Simulation summary

CsZn2UCl8 (space group R-3, rhombohedral) by r²SCAN+U shifted to the HSE06 gap => n_o(589 nm) 1.78, refractive index along the c axis at 589 nm 1.79
KNiBr3 (space group Pnma, orthorhombic) by r²SCAN+U+rVV10 shifted to the HSE06 gap => n_a(589 nm) 1.97, refractive index at 589 nm for light polarized along b 2.00, refractive index along the c axis at 589 nm 1.96
C15H17NO (space group P2_1, monoclinic) by r²SCAN+rVV10 shifted to the HSE06 gap => refractive index at 589 nm for light polarized along b 1.66, index of refraction at 589 nm almost perpendicular to the ab-plane 1.73, n(589 nm) at 6° from the a axis 1.80
C15H14N2O3 (space group C2/c, monoclinic) by r²SCAN+rVV10 shifted to the HSE06 gap => n(589 nm) at 47° from the a axis 1.54, refractive index at 589 nm for light polarized along b 1.92, principal refractive index at 589 nm (axis inclined 34° to c) 1.93
SrPu2H8 (space group C2/m) by r²SCAN shifted to the HSE06 gap => n(589 nm) at 54° from the a axis 2.45, refractive index at 589 nm for light polarized along b 2.57, principal refractive index at 589 nm (axis inclined 28° to c) 2.64
Mn3FeCr8O16 (space group Cm, monoclinic) by r²SCAN+U shifted to the HSE06 gap => n(589 nm) at 35° from the a axis 2.21, principal refractive index at 589 nm (axis inclined 55° to c) 2.23, refractive index at 589 nm for light polarized along b 2.23
LiPuSn2Se4 (space group P2/m, monoclinic) by r²SCAN+rVV10 shifted to the HSE06 gap => n(589 nm) at 39° from the a axis 3.36, refractive index at 589 nm for light polarized along b 3.49, principal refractive index at 589 nm (axis inclined 21° to c) 3.65
KMn5S8 (space group P-1, triclinic) by r²SCAN shifted to the HSE06 gap => principal refractive index at 589 nm (axis inclined 49° to c) 2.07, n(589 nm) at 46° from the a axis 2.65, n(589 nm) at 41° from the b axis 3.22